Computed values

crystal  symmetry  system  functional  remark  (ρλ)_c [10⁻¹⁶ Ω m²]
Na₂PdH₂  I4/mmm  -  GGA-PBEsol  -  551.5
InBi  P4/nmm  -  GGA-PBE  -  34.84
TiCd  P4/nmm  -  GGA-PBEsol  -  19.74
NiRu2  P-3m1  -  DFT-LDA  -  5.545
IrTe2  P-3m1  -  GGA-PBEsol  -  18.88
RhAl  P6₃/mmc  -  GGA-PBEsol  -  5.717
LaAl₂Ge₂  P-3m1  -  GGA-PBEsol  -  58.59
Zr₂HfC₃  I4/mmm  -  GGA-PBE  -  31.98
D022 NbPd3  I4/mmm  on the lattice of NbAl3  GGA-PBE  doubtful  29.50
HfTaN₂  P-3m1  -  GGA-PBEsol  -  18.99
CoMnNi  P3m1  on the lattice of CoPtNi  GGA-PBEsol  -  11.59
CaGa₄  I4/mmm  same cell size and shape as NaGa₄  GGA-PBE  -  22.64
Ti₂Al₃  R-3m  -  GGA-PBEsol  -  14.66
NbWS3Se  P3m1  -  PBE+D3(BJ)  -  126.8
ordered In₀.₅Ga₀.₅As  R-3m  -  GGA-PBEsol  -  8.435
Hf₂S₂SeTe  P3m1  -  PBE+D3(BJ)  -  348.5